DFT results

TiTaO4 (310) surface (#109), 2 O termination above TiTa, from the bulk band edges | HSE | CBM depth below vacuum 3.97 eV
SmMnSi2 (150) surface (#63), Mn termination above 2 Si | r²SCAN | vertical relaxation of surface manganese (negative towards the centre of the slab) -0.16 angstrom
La3Si2 (001) surface (#127), half a layer of La termination above LaSi2 | r²SCAN | work function φ 2.37 eV
alpha-Fe2O3 (R-3c), (01-12) surface, ending in O over Fe, from the bulk band edges | HSE | CBM depth below vacuum 3.52 eV; vs experimental value: Fe2O3 (α, R-3c): electron affinity 4.5 eV
Pr5Ni6In11 (010) surface (#65), In termination above 2 Pr | r²SCAN | vertical relaxation of surface indium (negative towards the centre of the slab) -0.23 angstrom
Sr3Ni2O6 (11-20) surface (#167), 2 Sr termination above 2 O, from the bulk band edges | r²SCAN+U | ionization potential (IP) 3.39 eV
BiAlO3 (11-20) surface (#160), O termination above BiAlO | r²SCAN | vertical relaxation of surface oxygen (negative towards the centre of the slab) -0.09 angstrom
FeSbS (#14), O atom occupying a S lattice site | r²SCAN with HSE06 band edges | emission bandwidth at room temperature for hole capture by a center of charge 0 0.26 eV